DFT results

Task: estimate the r2SCAN+rVV10 result for the reaction Br* + H* → HBr(g) (recombinative desorption) at two neighbouring rebonded atoms at a step's foot (Ge-Br and Ge-H) on otherwise Cl-terminated Si(001)-(2×1) with rebonded SB steps (A = 4.73 nm² per surface cell).
Answer: difference in zero-point energy between the separated products and the reactant state (products minus reactant) -0.07 eV

Q: What does r2SCAN+rVV10 give for the etch step (*NH)2(*O)SiF + HF(g) + NH3(g) → (*NH)2SiF2 + *OH + NH3(g) (HF breaking the Si-O back bond, with NH3 as the proton's relay; NH in place of two of the site's O neighbours) on (101) surface of α-cristobalite SiO2 with a single-silanol density of 4.9 nm⁻² (simulation cell of 1.63 nm²)?
A: The ZPE correction to the reaction energy (separated reactants → separated products) is 0.09 eV.